With PBEsol, we obtain for Hf3IrPdIn3 intermetallic (P-6, hexagonal) (on the lattice of Ti3IrPdIn3) a density of states within about 0.2 eV of the Fermi level of 0.485 states/eV per atom.
Calculations on Hf3Zr3GeSi2 (P-62m, hexagonal) with LDA yield a density of states within about 0.2 eV of the Fermi level of 0.654 states/eV per atom.
Calculations on Ni6PdCo intermetallic (P4/mmm, tetragonal) with PBEsol (remark: doubtful) yield a density of states within about 0.2 eV of the Fermi level of 1.344 states/eV per atom.
Calculations on KLaAs (potassium lanthanum arsenide) (Imm2, orthorhombic) with PBEsol yield a density of states within about 0.2 eV of the Fermi level of 0.641 states/eV per atom.
Calculations on CuO (R3m) with r²SCAN yield a density of states within about 0.2 eV of the Fermi level of 1.151 states/eV per atom.
Calculations on Nb4W5 intermetallic (P-3m1, trigonal) with WC yield a density of states within about 0.2 eV of the Fermi level of 0.523 states/eV per atom.
With r²SCAN, we obtain for Zr5Mo2 intermetallic (I4/mmm, tetragonal) a density of states within about 0.2 eV of the Fermi level of 1.114 states/eV per atom.
With r²SCAN, we obtain for TiTa intermetallic (Pmmn, orthorhombic) (on the lattice of TiMo) a density of states within about 0.2 eV of the Fermi level of 1.319 states/eV per atom, a shear modulus (Hill average) of 42.89 GPa, a Young's modulus (Hill average) of 120.2 GPa, a Poisson's ratio (Hill average) of 0.402, a longitudinal speed of sound in a polycrystal of 4.703 km/s and a transverse speed of sound in a polycrystal of 1.906 km/s.
Calculations on HfPd2In intermetallic (P4/mmm, tetragonal) with MS-B86bl yield a density of states within about 0.2 eV of the Fermi level of 0.480 states/eV per atom and a mean Fermi velocity of 4.329 10⁵ m/s.
Calculations on MnCo2Zn3 intermetallic (Cmmm, orthorhombic) (+1% biaxial strain in the (001) plane) with PBEsol yield a density of states within about 0.2 eV of the Fermi level of 0.886 states/eV per atom, a spin polarisation near the Fermi level of -58.20 %, a largest spin moment on one atom of 2.929 μB, an energy relative to the unstrained cell of 1.159 meV/atom and a mean in-plane stress, positive in tension of 1.427 GPa.
With r²SCAN, we obtain for Pd2CdIn5 intermetallic (Amm2, orthorhombic) (at 2 GPa) a density of states within about 0.2 eV of the Fermi level of 0.300 states/eV per atom.
With r²SCAN, we obtain for Ag4PtCu3 intermetallic (C2/m, monoclinic) a density of states within about 0.2 eV of the Fermi level of 0.248 states/eV per atom.
With PBEsol, we obtain for V2Re2C3 (vanadium rhenium carbide) (C2/m, monoclinic) a density of states within about 0.2 eV of the Fermi level of 0.515 states/eV per atom.
Calculations on TiTaNiSi5 (titanium tantalum nickel silicide) (P4/mmm, tetragonal) with HSE06 yield a density of states within about 0.2 eV of the Fermi level of 0.391 states/eV per atom.
Calculations on Cu3Au-type PtCu3 with PBEsol yield a density of states within about 0.2 eV of the Fermi level of 0.474 states/eV per atom.
Calculations on Y4AlSb5 (yttrium aluminum antimonide) (I4/m, tetragonal) with r²SCAN yield a density of states within about 0.2 eV of the Fermi level of 0.268 states/eV per atom.
With LDA+SOC, we obtain for HfTiMoPd (P4mm) (+1.2% biaxial strain in the (001) plane) a density of states within about 0.2 eV of the Fermi level of 0.698 states/eV per atom and a mean Fermi velocity of 3.469 10⁵ m/s.
Calculations on CeRu2Sb2 (cerium ruthenium antimonide) (I4/mmm, tetragonal) with PBEsol (remark: doubtful) yield a density of states within about 0.2 eV of the Fermi level of 2.504 states/eV per atom.
Calculations on V3TeSe (Cmcm) with r2SCAN+D3(BJ) (remark: doubtful) yield a density of states within about 0.2 eV of the Fermi level of 0.776 states/eV per atom.
With PBEsol+D3, we obtain for LaZnGa2Al4 intermetallic (P4/mmm, tetragonal) (remark: doubtful) a density of states within about 0.2 eV of the Fermi level of 0.340 states/eV per atom.
Calculations on CaMg2Co intermetallic (Cmcm, orthorhombic) with vdW-DF2 yield a density of states within about 0.2 eV of the Fermi level of 0.706 states/eV per atom.
Calculations on Sc2GeAt2 (R-3m, rhombohedral) (-3% biaxial strain in the (0001) plane) with rev-vdW-DF2 yield a density of states within about 0.2 eV of the Fermi level of 0.232 states/eV per atom, an energy relative to the unstrained cell of 16.13 meV/atom and a mean in-plane stress, positive in tension of -2.901 GPa.
Calculations on LiYbAu2P2 (lithium ytterbium gold phosphide) (P-3m1, trigonal) (on the lattice of LiYbCu2P2) with r2SCAN+rVV10 yield a density of states within about 0.2 eV of the Fermi level of 0.509 states/eV per atom.
Calculations on InScPt2Ga2 intermetallic (P-3m1, trigonal) (at 7.5 GPa) with PBEsol yield a density of states within about 0.2 eV of the Fermi level of 0.425 states/eV per atom.
Calculations on Cr5Pb intermetallic (Cmmm, orthorhombic) with r²SCAN yield a density of states within about 0.2 eV of the Fermi level of 0.604 states/eV per atom.
Calculations on Pb2HgSTe2 (I4/mmm, tetragonal) with AM05 yield a density of states within about 0.2 eV of the Fermi level of 0.058 states/eV per atom.
With HSE06, we obtain for LaPt3B (P4mm) a density of states within about 0.2 eV of the Fermi level of 0.096 states/eV per atom, a shear modulus (Hill average) of 64.97 GPa, a Young's modulus (Hill average) of 173.7 GPa, an elastic constant C11 of 251.4 GPa, an elastic constant C12 of 152.3 GPa and an elastic constant C13 of 132.1 GPa.
Calculations on Ta8Ge (I4/mmm) with AM05 yield a density of states within about 0.2 eV of the Fermi level of 0.897 states/eV per atom.
Calculations on Sc5Sb4S (I4/mmm, tetragonal) with HLE17 yield a density of states within about 0.2 eV of the Fermi level of 0.331 states/eV per atom.
Calculations on CaScAl6 intermetallic (P4/mmm, tetragonal) (-3% biaxial strain in the (001) plane) with PBEsol yield a density of states within about 0.2 eV of the Fermi level of 0.345 states/eV per atom, an energy relative to the unstrained cell of 20.09 meV/atom and a mean in-plane stress, positive in tension of -6.149 GPa.
With HSE06, we obtain for HfV2N2 (hafnium vanadium nitride) (Immm, orthorhombic) (on the lattice of HfTi2N2) a density of states within about 0.2 eV of the Fermi level of 0.540 states/eV per atom.
Calculations on NbVPd6 intermetallic (P-6m2, hexagonal) with PBEsol yield a density of states within about 0.2 eV of the Fermi level of 0.762 states/eV per atom, a spin polarisation near the Fermi level of 19.60 % and a largest spin moment on one atom of 1.274 μB.